Task: estimate the rVV10 result for Sn2W2S4TeSe3 in P3m1 (remark: doubtful: the cell and its end members may not have kept one structure).
Answer: energy of mixing from SnWS2Se2 and SnWS2Te2 in the P3m1 structure 28.02 meV/atom

Q: What does PET-OMat-S (machine-learned potential) give for a (110) slab of Al2Ru intermetallic in Fm-3m, no. 225 (8.2 Å slab)?
A: The surface energy is 1.35 J/m2.

Q: What does PBE+D3 give for CaMgF4 in Cmmm?
A: The volume is 13.9 Å³/atom.

Task: estimate the DFT-PBE result for a (100) slab of Sr2ZrTiO6 (strontium zirconium titanium oxide) in I4/m, no. 87 (11.2 Å slab) (remark: doubtful: it includes the strain energy of another functional's geometry).
Answer: surface energy 0.96 J/m2

Q: What does DFT-PBE give for the (100) surface of CdHg4S5 in I-4m2 (6.4 Å film)?
A: The surface energy is 0.23 J/m2.

Q: What does DFT-PBEsol give for the (11-20) surface of MgZnO2 in R-3m (4.5 Å film)?
A: The surface energy is 2.01 J/m2.

Task: estimate the MACE-MPA-0+D3(BJ) (machine-learned potential) result for an Al-on-Te substitution (3-fold site) in Te6O11Br2 in Cmcm, no. 63 (1 in every 12 substituted).
Answer: substitution energy -2.46 eV

Task: estimate the DFT-PBE result for PbGeCl4 in Pmn21.
Answer: mean electron mass 0.72 m_e